Calculated properties

When initially unpassivated copper (110) surface with iodine adsorbed to an areal density of 2.8 atoms/nm² (0.72 nm² surface cell) is calculated with r²SCAN+rVV10 (remark: from a provisional projection), the average back-bond ICOHP to Cu before surface modification (bonds that stay intact, surface Cu that receives 1 added I) is -0.93 eV and the mean ICOHP per intact Cu–Cu back bond in the modified surface, surface Cu carrying 1 added I is -0.90 eV.